First-principles data

DFT-r2SCAN gives ZrO₂:Ca (Pca2₁, 6.25% cation-site substitution, 3.12% of O sites vacant for charge balance) (uniform cation-plane-crossing switching path through Pbcm (oxygen crosses), (111) film, ε_biax = 0%, one quasirandom Zr₃₀Ca₂O₆₂ cell) (remark: not checked against measurements; the polar phase is strongly distorted) a ferroelectric switching barrier of 160.2 meV per formula unit, an energy offset of the reversed-polarization state from the starting state, without dopant migration of 8.2 meV per formula unit and a half the switched polarization along c of 76.5 μC/cm2. r2SCAN+rVV10 on rev-vdW-DF2 geometries gives an ordered monolayer of the phosphonic acid C11H23O3P (R-PO(OH)2 → RPO3H* + H*, R = undec-10-enyl, H* on a surface anion) on pristine m-HfO₂(001) (remark: not checked against measurements; the surface may rebuild to a lower form; a small difference, which magnifies errors; at one density or more, includes a rearrangement of the surface; at one density or more, protons moved, so the layer isn't quite the equation's product) a differential reaction energy per molecule from 2.53 to 3.79 molecules/nm² (negative = favorable) of -4.0 eV. LAK on r2SCAN geometries gives a Zn atom (bonded to 5 O; to 4 O without the defect; 3.46 Å from the defect) at interstitial H (charge +1; as a hydroxyl; nearest metals Zn at 2.3 Å, Zn at 2.5 Å, Zn at 2.5 Å, Zn at 2.6 Å and Ga at 2.8 Å) in amorphous In-Ga-Zn oxide (In:Ga:Zn = 2:1:3) (remark: such values missed their lab check; a learned potential made the glass; the sign means little, as η is near 1) a ⁶⁷Zn quadrupole coupling constant (C_Q) of -11.4 MHz. scalar-relativistic CCSD(T) gives the Hf–Tl pair (neutral atoms, isolated) (lowest-lying state found, central collision (b = 0), energy in the centre-of-mass frame) (remark: not checked against measurements) a r_min(E = 300 eV) of 1.018 Å. ωB97M-V/SMD//B3LYP-D4 predicts that the reaction of TiF₃-NH₂ (a model cluster for the oxidized titanium nitride surface) with H₂O₂ in water that breaks the Ti–N bond without O–O cleavage (microsolvated by 3 extra waters, 1 mol/L etchant, metal binds the entering ligand first) (remark: this method missed its lab check; no saddle was found, so a constrained structure stands in for it; includes the metal's uptake of water; the metal may hold too few waters) has an electronic energy of transition state 1 (titanium–oxygen bond formation) referenced to the infinitely separated reactants of -131.6 kJ/mol. DFT-r2SCAN gives an In atom (bonded to 6 O; 3.02 Å from the defect) at an O vacancy (charge +2; the missing O was bonded to 2 In and 1 Ga; nearest metals Ga at 2.0 Å, In at 2.2 Å, In at 2.6 Å, In at 3.0 Å and Ga at 3.4 Å) in a-In-Ga-O (cation ratio In:Ga = 2:1) (remark: such values missed their lab check, which had only other elements; a learned potential made the glass) a ¹¹⁵In NMR quadrupolar coupling parameter C_Q of -117 MHz and an asymmetry parameter η of the electric field gradient tensor of 0.43. r2SCAN+rVV10 with PBEsol's Born charges and ε∞ gives rutile-type TiO₂ with 4 Zn and 8 Sb substituted on the Ti sublattice per 12-formula-unit cell (lowest-energy ordering found, stress-free, P42/mnm symmetry, axes from the undistorted rutile structure (a ≤ b), single-domain clamped crystal at 0 K) (remark: this method missed its lab check; undoped rutile TiO2 comes out much too soft) a mean zero-frequency dielectric permittivity ε(0) of 12.2, a total (electronic + ionic) dielectric constant along a of 13.1, a b-axis static dielectric constant of 13.1 and a static dielectric constant along c of 10.4. r2SCAN molecular dynamics predicts that one impact of a neutral 25 eV Ar atom on β-Si₃N₄(0001) with 6.0 NH₂ and 6.0 NH per nm² after 4.0 NH₂ per nm² were exchanged for F (target at 0 K, bombarded at normal incidence, line of incidence 1.43 Å from F (0.2 Å below the surface) and 1.64 Å from H (0.8 Å below), depth zero at the highest host atom, negative on the vacuum side) (remark: one trajectory, not a mean) has a depth of the projectile at t = 1.2 fs of -2.70 Å, a depth of the projectile at t = 7.1 fs of -2.05 Å, a depth of the projectile at t = 13 fs of -1.40 Å, a depth of the projectile at t = 19 fs of -0.78 Å, a depth of the projectile at t = 26.9 fs of -0.10 Å and a depth of the projectile at t = 31.4 fs of 0.18 Å. DD-PBE0 on HSE06 geometries predicts that Zn at the In position neighboring N at the O position in bixbyite indium oxide [Ia-3, cubic] (charge +2, spin 1, on the In site with 6 O at a mean 2.19 Å, about C1 symmetry, nucleus: In with 5 O at 2.09 to 2.19 Å, 3.4 Å from the atom with the most spin) (remark: the isotropic part lacks core polarization) has an indium-115 isotropic HFC constant of 1.77 MHz and a ¹¹⁵In anisotropic HF coupling A_aniso (A∥ = A_iso + 2A_aniso) of 2.77 MHz. optB88-vdW//rev-vdW-DF2 gives the elementary step CH₃OH* → CH₃* + OH* on Ti₅Si₃(0001) with mixed Si/Ti termination (remark: not checked against measurements; the program warned about an electronic state) a ΔE_rxn (species adsorbed separately) of -3.18 eV. DFT-HSE06 gives K at the Ga position in gallium nitride (GaN) (charge +1, spin 3/2, about Cs symmetry, nucleus: Ga with 4 N at 1.93 to 1.95 Å, 1.95 Å from the atom with the most spin, mean of 2 alike) (remark: a state with opposed spins is lower; the ground state is unsure; the isotropic part lacks core polarization) a smallest-magnitude principal value of the ⁶⁹Ga hyperfine tensor of -29.1 MHz, a gallium-69 hyperfine parameter along the principal axis of second-strongest coupling of -30.0 MHz and a gallium-69 hyperfine parameter along the principal axis of strongest coupling of -30.8 MHz. G0W0@ωB97X-D3(BJ)//ωB97X-D3(BJ) gives gaseous MoCl5(py) (name: pentachloro(pyridine)molybdenum) (remark: not checked against measurements) a BE of occupied level 7 (levels counted from the highest, degeneracies grouped) of 11.3 eV, a BE of occupied level 8 (levels counted from the highest, degeneracies grouped) of 11.5 eV, a BE of occupied level 9 (levels counted from the highest, degeneracies grouped) of 12.3 eV, a BE of occupied level 10 (levels counted from the highest, degeneracies grouped) of 12.4 eV, a BE of occupied level 11 (levels counted from the highest, degeneracies grouped) of 12.6 eV and a BE of occupied level 12 (levels counted from the highest, degeneracies grouped) of 13.1 eV. DFT-HSE06 predicts that Au at the Zr position in monoclinic zirconia [P2₁/c, monoclinic] (charge +2, spin 1/2, about C1 symmetry, nucleus: O with 1 Au at 2.04 Å and 3 Zr at 2.19 to 2.42 Å, 2.71 Å from the atom with the most spin) has a l = 1 component of the spin population in the atom's PAW sphere of 0.022 electrons. ωB97M-V/SMD//B3LYP-D4 with no outer waters predicts that the aqueous conversion of [Co(H3SiO4)(OH)(H2O)4]⁺ (octahedral, singlet, ligand bound by 1 O, protonated at O ×3) to [Co(H3SiO4)(OH)(H2O)3]⁺ (trigonal bipyramidal, quintet, ligand bound by 1 O, protonated at O ×3) (balanced by liquid water; ligand, in any protonation state: silicate) (remark: not checked against measurements) has a standard ΔG at 25 °C of 12.1 kJ/mol. ωB97M-V/SMD//B3LYP-D4 with no outer waters predicts that [Rh(NH₃)(OH)(H₂O)₄]²⁺(aq) (octahedral coordination, spin singlet) has a partial charge on Rh from IAO population analysis of 1.35 e, an intrinsic atomic orbital charge on the ammonia ligand of 0.37 e, an average H2O ligand charge (IAO) of 0.20 e, an IAO partial charge of the OH ligand of -0.53 e and a highest IAO charge on any H atom of 0.449 e. r2SCAN ΔSCF on HSE06 geometries predicts that an added F atom (bonded to 1 Zr at 2.05 Å and 1 Hf at 2.14 Å with an angle of 132°; 0.4 Å into the orthorhombic Hf0.5Zr0.5O2 from the interface) at an O vacancy with added 2 F (charge 0; at the interface) in a stack of Hf₀.₅Zr₀.₅O₂ (orthorhombic, (100) orientation) on SiO₂ (amorphous) (remark: atoms' shifts narrowly missed their lab check; one small model of the interface; the alloy is an ordered stand-in) has a core-level F 1s binding energy (from the valence band maximum of orthorhombic Hf0.5Zr0.5O2, calibrated to one measured line) of 682.92 eV. r2SCAN ΔSCF on r2SCAN+rVV10 geometries gives an O atom (in C3H9O5Si; bonded to 2 O) of the adsorbed product of the step O-SiMe(OMe)2* + O3 → O-Si(OMe)2(OOOMe)* (earlier: SiMe(OMe)3 binds at O-H and loses OMe as MeOH) on hydroxylated α-cristobalite SiO₂(101) (single silanols, 4.9 OH/nm²) (areal coverage of 0.61 per square nanometer) (remark: its lab check passed, but had no case like this; the product may have lower forms) an initial-state term of ΔEB(O 1s) relative to the substrate line of 3.25 eV. DFT-r2SCAN gives interstitial Mg (Mgᵢ) diffusion in hexagonal tantalum diboride (TaB₂) [P6/mmm, hexagonal] (remark: not checked against measurements; the ideal crystal is unstable in this method) a migration barrier within the (001) plane of 3.26 eV, an upper limit on the migration energy for diffusion in all three dimensions of 3.55 eV, a formation energy of the highest transition state for Mg migration, referenced to bulk Mg of 12.96 eV, a true interstitial energy above the ground-state configuration on a host lattice site of 2.70 eV and an activation energy for migration as a true interstitial, with no stop on a host atom's site of 0.56 eV. DFT-r2SCAN predicts that an O atom (bonded to 3 In and 1 Zn; 3.49 Å from the defect) at interstitial H (charge -1; as a hydroxyl; nearest metals Zn at 2.2 Å, Zn at 2.4 Å, In at 2.5 Å, Zn at 2.7 Å and In at 2.7 Å) in amorphous InGaZnO_x (In/Ga/Zn molar ratio 5/1/6) (remark: such values missed their lab check; a learned potential made the glass; it may ionize in a larger cell; metals trap two of the electrons, and in HSE06 such forms are almost never as stable as charge +1) has a ¹⁷O C_Q of -3.39 MHz and an asymmetry parameter η of the electric field gradient tensor of 0.12. DD-PBE0 on HSE06 geometries predicts that Ag at the Al position in aluminum nitride (AlN) (charge +1, spin 3/2, about C3v symmetry, nucleus: Al with 4 N at 1.87 to 1.90 Å, 3.13 Å from the atom with the most spin, mean of 3 alike) has a ²⁷Al CQ of 5.11 MHz and a spin density integrated over the atom's Voronoi cell of 0.003 electrons. HSE06 ΔSCF on r2SCAN+rVV10 geometries gives a Cl atom (bonded to Al of the surface) of reacted SiHCl3 (split into Cl2HSi (on O) and Cl (on Al)) on F-terminated amorphous Al₂O₃ (7.2 F nm⁻²) (areal coverage of 0.90 per square nanometer) (remark: its lab check passed, but had no case like this; one small patch, and a learned potential made the glass; the surface is metastable, as it has a lower form; other products may be lower) a Cl 2p3/2 binding energy (referenced to the vacuum level of the adsorbate-free surface, calibrated to one measured line) of 204.72 eV. LAK on r2SCAN geometries predicts that an O atom (bonded to 1 Ga and 2 Zn; 3.71 Å from the defect) at interstitial H (charge -1; as H on metal; nearest metals Zn at 1.7 Å, Zn at 1.7 Å, Zn at 3.2 Å, Ga at 3.3 Å and Ga at 3.3 Å) in amorphous Ga-Zn oxide (Ga:Zn = 1:1) (remark: such values missed their lab check; a learned potential made the glass; usually not the lowest form at this charge) has a ¹⁷O C_Q of 5.32 MHz. ωB97M-V/SMD//B3LYP-D4 with 12 explicit outer waters predicts that the acid dissociation [BaF(H₂O)₇]⁺ ⇌ [BaF(OH)(H₂O)₄] + 2 H₂O + H⁺ in water (remark: this method missed its lab check; the method's mean absolute error on like measurements is 1.6 log units) has an acid ionization constant (pK_a) at 25 °C of 17.3 and a standard Gibbs energy of reaction (ΔrG°) at 25 °C of 98.6 kJ/mol. DFT-PBEsol gives a 3-atom Nb cluster on Ru(0001), with a quarter layer of O in hcp hollows (2×2) (lowest form found, including any reaction with the surface) (remark: the same calculation in r2SCAN+rVV10 missed its lab check; it reacts with the surface, and a lower structure may well be missing; a larger cell may hold a lower, longer shape; the program warned about an electronic state) a cohesive energy per atom of the adsorbed cluster, including its bonding to the surface, vs. free atoms (positive = bound) of 9.03 eV.